DFT results

YCu3B2 (P6/mmm) by SevenNet-0 (machine-learned potential) → modulus of rigidity (Hill average) 69.33 GPa, isotropic Young's modulus in the Voigt–Reuss–Hill (VRH) scheme 185.3 GPa, C11 242.7 GPa, C12 113.5 GPa, C13 175.8 GPa, C33 373.6 GPa
CrMo3 (Fm-3m), at 5 GPa by SevenNet-0 (machine-learned potential) → modulus of rigidity (Hill average) 18.73 GPa, isotropic Young's modulus in the Voigt–Reuss–Hill (VRH) scheme 54.88 GPa, C11 320.8 GPa, C12 231.2 GPa, C44 9.49 GPa, Hill-averaged Poisson ratio 0.465
C6H14Cl4CoP2 (P2_1/c) by SevenNet-0+D3(BJ) (machine-learned potential) → modulus of rigidity (Hill average) 6.46 GPa, isotropic Young's modulus in the Voigt–Reuss–Hill (VRH) scheme 17.04 GPa, Hill-averaged Poisson ratio 0.318
MgCoIr2B (P4/mmm) by PET-OMat-S (machine-learned potential) → modulus of rigidity (Hill average) 100.1 GPa, isotropic Young's modulus in the Voigt–Reuss–Hill (VRH) scheme 252.8 GPa, C11 451.1 GPa, C12 90.59 GPa, C13 65.04 GPa, C33 293.8 GPa
CrCu3 (Pmmn) by PET-OMat-S (machine-learned potential) (remark: not the ground state) → modulus of rigidity (Hill average) 50.84 GPa, isotropic Young's modulus in the Voigt–Reuss–Hill (VRH) scheme 132.9 GPa, Hill-averaged Poisson ratio 0.307, longitudinal sound velocity vl (polycrystalline) 4.771 km s⁻¹, shear sound speed (polycrystalline) 2.518 km s⁻¹, Debye temperature from elastic wave velocities 360.5 K
MgNb2S4 (Imm2), at 4 GPa by r2SCAN → modulus of rigidity (Hill average) 27.04 GPa, isotropic Young's modulus in the Voigt–Reuss–Hill (VRH) scheme 75.09 GPa, Hill-averaged Poisson ratio 0.389, longitudinal sound velocity vl (polycrystalline) 5.732 km s⁻¹, shear sound speed (polycrystalline) 2.447 km s⁻¹
Ga3Al2P4Sb (Imm2) by GFN1-xTB (tight binding) → modulus of rigidity (Hill average) 28.80 GPa, isotropic Young's modulus in the Voigt–Reuss–Hill (VRH) scheme 75.85 GPa, Hill-averaged Poisson ratio 0.317, empirically estimated Vickers hardness 4.348 GPa, longitudinal sound velocity vl (polycrystalline) 5.399 km s⁻¹, shear sound speed (polycrystalline) 2.794 km s⁻¹
CsTlCu2Br4 (I222) by PET-MAD-S 1.6+D3(BJ) (machine-learned potential) → modulus of rigidity (Hill average) 4.94 GPa, isotropic Young's modulus in the Voigt–Reuss–Hill (VRH) scheme 13.09 GPa, Hill-averaged Poisson ratio 0.326, longitudinal sound velocity vl (polycrystalline) 1.967 km s⁻¹, shear sound speed (polycrystalline) 0.999 km s⁻¹, Debye temperature from elastic wave velocities 104.0 K
La3PbB (Pm-3m) by PET-OMat-S (machine-learned potential) → modulus of rigidity (Hill average) 27.50 GPa, isotropic Young's modulus in the Voigt–Reuss–Hill (VRH) scheme 68.87 GPa, C11 85.39 GPa, C12 26.82 GPa, C44 26.37 GPa, Hill-averaged Poisson ratio 0.252
Fe3Co2PdNi6 (Pmm2) by EAM (force field) → modulus of rigidity (Hill average) 57.71 GPa, isotropic Young's modulus in the Voigt–Reuss–Hill (VRH) scheme 153.9 GPa, Hill-averaged Poisson ratio 0.334, longitudinal sound velocity vl (polycrystalline) 5.082 km s⁻¹, shear sound speed (polycrystalline) 2.540 km s⁻¹, Debye temperature from elastic wave velocities 375.8 K
antifluorite Li2Se by PBEsol → modulus of rigidity (Hill average) 26.97 GPa, isotropic Young's modulus in the Voigt–Reuss–Hill (VRH) scheme 64.45 GPa, C11 68.45 GPa, C12 18.59 GPa, C44 28.41 GPa
InGaSe3 (P6_3/mmc) by MACE-MPA-0 (machine-learned potential) → modulus of rigidity (Hill average) 10.19 GPa, isotropic Young's modulus in the Voigt–Reuss–Hill (VRH) scheme 28.76 GPa, C11 70.53 GPa, C12 65.67 GPa, C13 30.79 GPa, C33 90.36 GPa
Ti3TaC3 (Cmcm) by MACE-MPA-0 (machine-learned potential) → modulus of rigidity (Hill average) 150.8 GPa, isotropic Young's modulus in the Voigt–Reuss–Hill (VRH) scheme 377.7 GPa, Hill-averaged Poisson ratio 0.252, longitudinal sound velocity vl (polycrystalline) 7.869 km s⁻¹, shear sound speed (polycrystalline) 4.530 km s⁻¹, Debye temperature from elastic wave velocities 660.9 K
Hf2TiS6 (P-31m) by rev-vdW-DF2 → modulus of rigidity (Hill average) 28.43 GPa, isotropic Young's modulus in the Voigt–Reuss–Hill (VRH) scheme 68.95 GPa, C11 145.4 GPa, C12 28.70 GPa, C13 9.07 GPa
K4ThO4 (C2/m) by PBEsol → modulus of rigidity (Hill average) 16.87 GPa, isotropic Young's modulus in the Voigt–Reuss–Hill (VRH) scheme 42.70 GPa, Hill-averaged Poisson ratio 0.266, longitudinal sound velocity vl (polycrystalline) 3.611 km s⁻¹, shear sound speed (polycrystalline) 2.040 km s⁻¹
W2Pd3Pt3 (C222) by PET-OMat-S (machine-learned potential) → modulus of rigidity (Hill average) 93.90 GPa, isotropic Young's modulus in the Voigt–Reuss–Hill (VRH) scheme 250.3 GPa, Hill-averaged Poisson ratio 0.333, longitudinal sound velocity vl (polycrystalline) 4.657 km s⁻¹, shear sound speed (polycrystalline) 2.331 km s⁻¹, Debye temperature from elastic wave velocities 313.7 K
CrCu2 (Pnma) by MACE-MPA-0 (machine-learned potential) (remark: not the ground state) → modulus of rigidity (Hill average) 43.22 GPa, isotropic Young's modulus in the Voigt–Reuss–Hill (VRH) scheme 114.2 GPa, Hill-averaged Poisson ratio 0.321, longitudinal sound velocity vl (polycrystalline) 4.610 km s⁻¹, shear sound speed (polycrystalline) 2.368 km s⁻¹, Debye temperature from elastic wave velocities 337.0 K
Hg3ZnS4 (Amm2) by PBEsol → modulus of rigidity (Hill average) 18.30 GPa, isotropic Young's modulus in the Voigt–Reuss–Hill (VRH) scheme 50.07 GPa, Hill-averaged Poisson ratio 0.368, longitudinal sound velocity vl (polycrystalline) 3.558 km s⁻¹, shear sound speed (polycrystalline) 1.625 km s⁻¹, Debye temperature from elastic wave velocities 189.5 K
Mn2AgSnSe4 (I-42m) by MACE-MPA-0 (machine-learned potential) → modulus of rigidity (Hill average) 6.66 GPa, isotropic Young's modulus in the Voigt–Reuss–Hill (VRH) scheme 18.92 GPa, Hill-averaged Poisson ratio 0.420, longitudinal sound velocity vl (polycrystalline) 3.154 km s⁻¹, shear sound speed (polycrystalline) 1.172 km s⁻¹, Debye temperature from elastic wave velocities 130.6 K
Ag3AuS6 (P1) by PBEsol → modulus of rigidity (Hill average) 11.19 GPa, isotropic Young's modulus in the Voigt–Reuss–Hill (VRH) scheme 30.86 GPa, Hill-averaged Poisson ratio 0.379, longitudinal sound velocity vl (polycrystalline) 3.108 km s⁻¹, shear sound speed (polycrystalline) 1.372 km s⁻¹, Debye temperature from elastic wave velocities 170.1 K
BaCa2Zn2CdIn (R3m) by PET-OMAD-S (machine-learned potential) → modulus of rigidity (Hill average) 16.61 GPa, isotropic Young's modulus in the Voigt–Reuss–Hill (VRH) scheme 42.18 GPa, C11 66.61 GPa, C12 23.24 GPa, C13 19.76 GPa, C33 33.23 GPa
TiPd7 (Fm-3m), at 3 GPa by SevenNet-l3i5 (machine-learned potential) → modulus of rigidity (Hill average) 62.37 GPa, isotropic Young's modulus in the Voigt–Reuss–Hill (VRH) scheme 170.1 GPa, C11 253.8 GPa, C12 184.8 GPa, C44 92.61 GPa, Hill-averaged Poisson ratio 0.364
Mn2Pd3Ni5 (P4/mmm) by MACE-MPA-0 (machine-learned potential) → modulus of rigidity (Hill average) 44.26 GPa, isotropic Young's modulus in the Voigt–Reuss–Hill (VRH) scheme 120.7 GPa, C11 222.0 GPa, C12 71.36 GPa, C13 154.0 GPa, C33 173.9 GPa
Ti6In2O (Fm-3m) by SevenNet-0 (machine-learned potential) → modulus of rigidity (Hill average) 28.88 GPa, isotropic Young's modulus in the Voigt–Reuss–Hill (VRH) scheme 81.34 GPa, C11 169.6 GPa, C12 136.3 GPa, C44 41.78 GPa, Hill-averaged Poisson ratio 0.408
Au2GaTe3 (Cc) by MACE-MPA-0 (machine-learned potential) → modulus of rigidity (Hill average) 14.40 GPa, isotropic Young's modulus in the Voigt–Reuss–Hill (VRH) scheme 39.22 GPa, Hill-averaged Poisson ratio 0.362, longitudinal sound velocity vl (polycrystalline) 2.975 km s⁻¹, shear sound speed (polycrystalline) 1.385 km s⁻¹, Debye temperature from elastic wave velocities 147.5 K
SrLa2Te2F4 (I4/mmm) by SevenNet-0+D3(BJ) (machine-learned potential) → modulus of rigidity (Hill average) 27.49 GPa, isotropic Young's modulus in the Voigt–Reuss–Hill (VRH) scheme 71.68 GPa, C11 108.9 GPa, C12 50.87 GPa, C13 41.89 GPa, C33 74.05 GPa
Ti4Ir2Si3Ge (Amm2) by MACE-MPA-0 (machine-learned potential) → modulus of rigidity (Hill average) 94.78 GPa, isotropic Young's modulus in the Voigt–Reuss–Hill (VRH) scheme 240.7 GPa, Hill-averaged Poisson ratio 0.270, longitudinal sound velocity vl (polycrystalline) 6.031 km s⁻¹, shear sound speed (polycrystalline) 3.388 km s⁻¹, Debye temperature from elastic wave velocities 457.8 K
Ni5BiIn9 (P31m) by PET-OMat-S (machine-learned potential) → modulus of rigidity (Hill average) 14.69 GPa, isotropic Young's modulus in the Voigt–Reuss–Hill (VRH) scheme 41.13 GPa, C11 106.2 GPa, C12 57.72 GPa, C13 53.51 GPa, C33 81.47 GPa
Rh3Co2 (R-3m) by MACE-MPA-0 (machine-learned potential) → modulus of rigidity (Hill average) 124.2 GPa, isotropic Young's modulus in the Voigt–Reuss–Hill (VRH) scheme 318.6 GPa, C11 447.6 GPa, C12 167.4 GPa, C13 133.7 GPa, C33 434.7 GPa
Ni3Cu3Ga2 (Pmmm) by r2SCAN → modulus of rigidity (Hill average) 75.80 GPa, isotropic Young's modulus in the Voigt–Reuss–Hill (VRH) scheme 199.2 GPa, Hill-averaged Poisson ratio 0.314, longitudinal sound velocity vl (polycrystalline) 5.532 km s⁻¹, shear sound speed (polycrystalline) 2.881 km s⁻¹, Debye temperature from elastic wave velocities 425.2 K
CuGe2P3 (Cc) by PET-MAD-S 1.6 (machine-learned potential) → modulus of rigidity (Hill average) 40.79 GPa, isotropic Young's modulus in the Voigt–Reuss–Hill (VRH) scheme 103.9 GPa, Hill-averaged Poisson ratio 0.273, longitudinal sound velocity vl (polycrystalline) 5.487 km s⁻¹, shear sound speed (polycrystalline) 3.065 km s⁻¹, Debye temperature from elastic wave velocities 379.2 K [lab value: CuGe2P3 (phase not stated): Debye temperature 429 K (from elastic constants)]
Eu3SnSeTe3 (R3m) by MACE-MPA-0 (machine-learned potential) → modulus of rigidity (Hill average) 22.68 GPa, isotropic Young's modulus in the Voigt–Reuss–Hill (VRH) scheme 57.09 GPa, C11 67.82 GPa, C12 20.61 GPa, C13 29.78 GPa, C33 58.29 GPa